HfNbAs2Te2 [Imm2] was studied in r2SCAN, where its cell volume per atom equals 22.1 Å3/atom.
Within HSE06, CsAg2InCl6 [R3, No. 146] is found to have a theoretical smallest direct band-gap energy E_g,dir of 3.15 eV and a theoretical SOC-corrected band gap of 3.02 eV.
Within r2SCAN+rVV10, Rb2PdBr3F [Amm2] is found to have an electron effective mass for density of states calculations of 1.3 mₑ, a conduction band effective density of states N_c at 300 K of 3.9e+19 cm⁻³, an energy separation to the next conduction band of 3.74 eV, a hole effective mass of 4.0 mₑ, a hole DOS effective mass of 5.7 mₑ and a N_V (300 K) of 3.4e+20 cm⁻³.
ZrFe5B2 [Immm, No. 71] was studied in r2SCAN, where its Re ε_r at 633 nm wavelength equals -2.5 and its imaginary part of the dielectric function at 633 nm equals 26.
Within r2SCAN, ZrWMo14 [Cmmm, No. 65] is found to have a ⟨q_Bader⟩(Zr) of 1.22 e, a ⟨q_Bader⟩(W) of -0.30 e and a ⟨q_Bader⟩(Mo) of -0.07 e.
Na2PbMnBr6 [R3] was studied in r2SCAN+U+rVV10, where its shortest Mn–Br distance equals 2.67 Å, its shortest Na–Br distance equals 2.86 Å and its shortest Pb–Br distance equals 2.96 Å.
K3WOS3Cl [Pca2_1, No. 29] was studied in r2SCAN+rVV10, where its theoretical smallest direct band-gap energy E_g,dir equals 2.78 eV and its theoretical SOC-corrected band gap equals 2.76 eV.
Within r2SCAN, C12H8Br2O4S2 [C2/c, No. 15] is found to have a r2SCAN gap without SOC of 2.13 eV.
Within r2SCAN, CoIrCuSi [F-43m] is found to have a g(E_F) of 0.27 per eV per atom.
PtInSb [P4/nmm, No. 129] was studied in r2SCAN, where its V_zz at the In nucleus equals 4.68 ×10²¹ V/m², its In quadrupolar asymmetry parameter η_Q equals 0.00, its abs(C_Q) for In equals 87.4 MHz, its highest nuclear quadrupole resonance frequency of indium equals 14.6 MHz, its V_zz at the Sb nucleus equals -5.37 ×10²¹ V/m² and its Sb quadrupolar asymmetry parameter η_Q equals 0.00.
Nb2As [Pnma] was studied in r2SCAN, where its Im ε_inter at ħω = 0.5 eV equals 99, its Im ε_inter at ħω = 0.75 eV equals 73, its Im ε_inter at ħω = 1 eV equals 46, its Im ε_inter at ħω = 1.25 eV equals 34, its Im ε_inter at ħω = 1.5 eV equals 25 and its Im ε_inter at ħω = 2 eV equals 22.
Within r2SCAN+U, NaTiO2 [C2/m, No. 12] is found to have a magnetization M of 0.00 Bohr magnetons per atom.